Calculated properties

- hcp hafnium [P6₃/mmc, hexagonal], at 4.5 GPa: PBEsol mean density of states in a window of roughly ±0.2 eV centred on EF 0.780 states/eV per atom, ⟨vF⟩ 3.516 10⁵ m/s, isotropically averaged Drude plasma energy 4.361 eV, intraband plasma energy for polarisation parallel to the basal plane 4.249 eV, Drude plasma energy ħω_p along the c axis 4.578 eV, product of resistivity and electron mean free path, averaged over directions 13.25 10⁻¹⁶ Ω m²
- L21 MnNi₂Sn: PBEsol mean density of states in a window of roughly ±0.2 eV centred on EF 0.658 states/eV per atom, ⟨vF⟩ 4.405 10⁵ m/s, near-EF spin polarization -27.73 %, maximum local spin moment 3.466 μB